K2PdP2 (space group Cmcm, orthorhombic)
functional: HSE06
theoretical band gap: 0.00 eV

TlScS2 (space group P6_3/mmc, hexagonal)
functional: r²SCAN
electronic contribution to the dielectric constant: 7.90
frequency of the lowest-lying optical mode: 33 cm^-1
maximum phonon frequency ω_max at Γ (with NAC): 367 cm^-1
maximum principal refractive index n_max: 2.91
largest principal Born effective charge of Sc: 4.40 e

PtPoI (space group P4_2/mmc, tetragonal)
functional: r²SCAN+rVV10, for the best-conducting or the mean polarisation
lowest plasmon energy for the electric field along the most conductive direction or averaged over directions: 17.57 eV

KAu3S2 (space group P-3m1)
functional: r²SCAN
high-frequency dielectric constant ε∞ (r2SCAN): 6.39

MgCoGe (space group P4/nmm)
functional: r²SCAN
remark: the magnetic order is undecided
largest local moment: 0.36 μ_B
magnetic polarization J: 0.00 T
magnitude of the spin polarization at the Fermi level: 0.0 %
energy gain of the FM state over the most stable alternative spin configuration: -0.6 meV per magnetic atom

SrPt2Sn2 (space group C2/m, monoclinic)
functional: r²SCAN
atomic volume: 24.0 A^3/atom

LiV3Au2H4 (space group P4/mmm)
functional: r²SCAN
formation energy from the elements: -0.27 eV/atom

Rh2PdH2 (space group I-4m2)
functional: r²SCAN
net spin moment: 0.33 Bohr magnetons per atom

SrCaS4 (space group I422, tetragonal)
functional: r²SCAN
electron band mass: 0.62 m_0

K16Si7O12 (space group P-43n)
functional: HSE06
theoretical direct band gap: 3.55 eV

antiperovskite Y3AlC
functional: r²SCAN+rVV10
formation energy from the elements: -0.54 eV/atom

CaSiH (space group R-3m, rhombohedral)
functional: r²SCAN+rVV10
atomic volume: 17.6 A^3/atom

K2TaO3(OH) (space group Cm)
functional: r²SCAN
formation energy from the elements: -2.37 eV/atom

MgCoH3 (space group Pm-3m)
functional: r²SCAN
net spin moment: 0.00 Bohr magnetons per atom

BaHF (space group P4/nmm, tetragonal)
functional: HSE06
theoretical direct band gap: 4.14 eV

ScZr2Sn (space group P4/mmm)
functional: r²SCAN
remark: the magnetic order is undecided
net spin moment: 0.00 Bohr magnetons per atom

SrCuSi (space group P-6m2, hexagonal)
functional: r²SCAN, from the optical spectrum
ωp,intra: 4.91 eV

FeN4 (space group Fd-3m, cubic)
functional: r²SCAN
net spin moment: 0.40 Bohr magnetons per atom

CuInSnS4 thiospinel (space group Imma, orthorhombic)
functional: HSE06
atomic volume: 20.9 A^3/atom

TiV2Re (space group Fm-3m, cubic)
functional: r²SCAN
net spin moment: 0.43 Bohr magnetons per atom

Rb2SbF5 (space group Cmcm, orthorhombic)
functional: HSE06
theoretical direct band gap: 6.24 eV

Rb2RhInH6 (space group Fm-3m, cubic)
functional: HSE06
theoretical band gap: 1.47 eV

BaSrGa2 (space group Amm2, orthorhombic)
functional: PBEsol with the coupling to phonons
γ: 27.05 mJ/(mol K²)

BaPb2S3 (space group Cmcm)
functional: r²SCAN+rVV10
mass per unit volume: 6.32 g cm⁻³
decomposition energy ΔEd (compound minus competing phases): 14 meV/atom
energy of cohesion: 4.19 eV/atom

Cu2ZrS4 (space group P-3m1, trigonal)
functional: linear response in PBEsol
dimensionless e-ph coupling constant: 0.41

NaMgCl3 (space group R-3, rhombohedral)
functional: PBEsol
mass per unit volume: 2.25 g cm⁻³

ThCr2B6 (space group Immm, orthorhombic)
functional: r²SCAN
total solar absorptance of a smooth, flat surface: 41 %
plasmonic quality factor −ε1/ε2 at 633 nm: 0.13
633 nm reflectivity: 56 %
absolute reflectance anisotropy between polarizations at 633 nm: 18 points
median-to-maximum ratio of the plasma frequencies along the three principal axes: 0.80

RaCaPb2F8 (space group I-4m2, tetragonal)
functional: r²SCAN, of the electrons alone, at long wavelengths
index of refraction: 1.653
linear birefringence: 0.013

LuScW2N6 (space group Pc, monoclinic)
functional: r²SCAN
net spin moment: 0.00 Bohr magnetons per atom

K5Li5Sb2 (space group P-3m1, trigonal)
functional: phonons alone in r²SCAN, at 300 K
r2SCAN electron mean free path at 300 K: 32.0 nm

Lu2TaMoC4 (space group R-3m, rhombohedral)
functional: r²SCAN
theoretical band gap: 0.00 eV

orthorhombic perovskite RbNbO3
functional: r²SCAN+rVV10
theoretical band gap: 2.66 eV